{"compound": "AcNbO4 (actinium niobium oxide)", "space_group": "I4_1/a, #88", "system": "temperature: 600", "method": "PBEsol", "maximum directional κ_lat at T = 600 K from the phonon BTE with PBEsol force constants [W/(m K)]": 1.81, "lattice thermal conductivity along the least conductive direction at 600 K (BTE, PBEsol) [W/(m K)]": 1.78, "κL,max/κL,min at 600 K from the PBEsol phonon BTE": 1.02, "directionally averaged isotopically pure lattice thermal conductivity κ_lat at 600 K from the Boltzmann transport equation with the PBEsol functional [W/(m K)]": 1.80, "average fractional linewidth Γ/ω at T = 600 K from the phonon BTE with PBEsol force constants [%]": 6.0, "Λ50 (PBEsol phonon BTE, 600 K) [nm]": 5.3}